* clean Cu2O(111) surface, ordered monolayer of the thiol C11H24OS (R-SH → RS* + H*, R = 11-hydroxyundecyl, H* on a surface anion), grafting density 3.23 molecules/nm², 1 per simulation cell: r2SCAN+rVV10 on rev-vdW-DF2 geometries (remark: not checked against measurements; a non-stoichiometric surface may be more stable; includes a rearrangement of the surface) reaction energy per molecule relative to the uncoated surface and gas-phase molecules (negative = favorable) -2.76 eV
* uncovered β-Si3N4(0001), reaction Hf(NMe2)4 → Hf(NMe2)3* + NMe2* (dissociative adsorption), 1.50 nm² surface cell: ωB97M-V//r2SCAN+rVV10 (remark: not checked against measurements) adsorption energy prior to reaction, negative for binding -6.48 eV
* perovskite CaTiO3 with 2 Al for Ti and 1 O vacancy in 8 formula units, lowest arrangement found, stress-free, space group P1: r2SCAN+rVV10 (remark: not checked against measurements) O weight at the valence band maximum (VBM) 0.95, proportion of the conduction band edge derived from titanium states 0.95
* a regular Si-Si bond with added NH near the interface of SiO2 on Si(001) (model 2), 1.9 Å into the Si from interface 1: hybrid DFT (HSE06) (remark: one site in one model; shallow levels aren't counted; a lower structure may be missing) thermodynamically stable charge state across the entire band gap of Si 0.00 e
* SiCl2 on Si(100)-(2×1) bearing an OH–H pair on every dimer in the same-side (non-alternating) arrangement along the row, coverage 0.85 × 10¹⁴ cm⁻², molecular state: r2SCAN+rVV10 (remark: at best metastable, as a reacted form is lower in r2SCAN+rVV10) substrate deformation energy E_def,sub 0.36 eV, adsorbate preparation energy 0.14 eV, interaction energy between the distorted adsorbate and distorted surface -1.71 eV, nonlocal correlation contribution to the adsorption energy (dispersion) -0.31 eV, zero-point vibrational energy difference upon adsorption 0.04 eV, highest harmonic vibrational frequency of the adsorbate 429 cm⁻¹
* bare (0001) face of ruthenium, reaction [C2H5O]* + Hf(NEtMe)4 → NEtMe* + [C2H5O]Hf(NEtMe)3 (Hf(NEtMe)4 = tetrakis(ethylmethylamido)hafnium) at a full inhibitor layer of ethanol (bound by EtOH → C2H5O* + ½ H2; 5.7 per nm²), less one molecule per cell,, 1.57 nm² supercell: r2SCAN+rVV10 (remark: not checked against measurements; an unconfirmed saddle; the top may be a constrained point on the way into the layer) E_TS relative to the separated reactants 0.66 eV, activation barrier relative to the adsorbed state 1.45 eV
* TaCl3Br + Br channel of gas-phase TaCl3Br2 dissociation: PBE0-D3(BJ)//ωB97X-D3(BJ) (remark: not checked against measurements) 0 K bond dissociation energy 2.95 eV
* amorphous InGaZnO4 (cooled at 270 K/ps), Ga atom (bonded to 5 O at 1.82 to 2.02 Å), defect-free, quenched sample 7: HSE06 on r2SCAN geometries (remark: such values missed their lab check; a learned potential made the glass) gallium-71 quadrupolar coupling C_Q -11.6 MHz
* fluorinated α-Al2O3(0001), with 15.3 bridging F per nm², surface Al atom (bonded to 2 F and 3 O, and to N of the adsorbate; 0.8 Å below the adsorbate-free surface's top heavy atom; one of 2 alike) beside reacted NH (turned into FHN (with F from the slab, on Al)), coverage 0.73 per nm²: r2SCAN ΔSCF on r2SCAN+rVV10 geometries (remark: its lab check passed, but had no case like this; its calibration, in a metal, may not carry over; other products may be lower) Al 2p3/2 core-electron binding energy (CEBE) from the adsorbate-free substrate's vacuum level on a scale anchored to one measured line 81.22 eV
* amorphous HfO2 with 6.7×10¹⁴ OH/cm², reaction O-[C4H12NSi]* + Hf(NMe2)4 → O-Hf(NMe2)3* + [C4H12NSi]NMe2 (Hf(NMe2)4 = tetrakis(dimethylamido)hafnium) at a full inhibitor layer of bis(dimethylamino)dimethylsilane (bound by SiMe2(NMe2)2 + H* → SiC4H12N* + C2H7N; 1.7 per nm²), less one molecule per cell,, 1.19 nm² surface unit cell, gas-phase pressure of 10 Pa: transition-state theory on ωB97M-V//r2SCAN+rVV10 (remark: not checked against measurements; from a constrained structure, not a true saddle; one patch of a glass that a learned potential made; other bonds change too; the separated products may be too high; with estimated vibrations) log10 of the net turnover frequency in s⁻¹ at 150 °C, neglecting competing reactions -7.2, log10 of the net turnover frequency in s⁻¹ at 250 °C, neglecting competing reactions -6.1, log10 of the net turnover frequency in s⁻¹ at 350 °C, neglecting competing reactions -6.4
* AlCl3 adsorbed on bare AlN(10-10), coverage 1.08 per nm², intact: RPBE-D3//r2SCAN+rVV10 (remark: not checked against measurements; at best metastable, as a reacted form is lower in r2SCAN+rVV10) E_ads (vs. ½ Al2Cl6) -3.33 eV
* N_O in amorphous In-Ga-Zn-O (In:Ga:Zn = 1:3:2), E_F = E_CBM, μ referenced to ½N2 and ½O2: hybrid DFT (HSE06) (remark: a learned potential made the glass; not checked against measurements, and a related check on crystals missed) standard deviation of the site-dependent formation energy for the charge state q = +1 0.36 eV, standard deviation of the site-dependent formation energy for the charge state q = -1 0.28 eV